r2SCAN run on amorphous Co–Fe–Ta–Ni (38 at.% Co, 25 at.% Fe, 19 at.% Ta and 18 at.% Ni) (remark: a learned potential made the glass) finished: ρ = 10.87 g/cm³, average coordination number Z = 12.5, average bond length d_avg = 2.610 Å, formation energy per atom (E_form) = 0.0367 eV atom⁻¹
r2SCAN run on amorphous W–Y–Al (68 at.% W, 20 at.% Y and 12 at.% Al) (remark: a learned potential made the glass) finished: ρ = 12.65 g/cm³, average coordination number Z = 12.3, average bond length d_avg = 2.993 Å, formation energy per atom (E_form) = 0.320 eV atom⁻¹